First-principles data

## initially bare amorphous InGaZnO4, after replacing 1.7 O per nm² by S, reaction O(surface) + H2S(g) → S(surface) + H2O(g), 1.16 nm² cell
RPBE//r²SCAN+rVV10 results
remark: not checked against measurements; one patch of a glass that a learned potential made
mean reaction energy (from zero up to this coverage): -1.29 eV
mean reaction energy (from 0.9 per nm² up to this coverage): -1.21 eV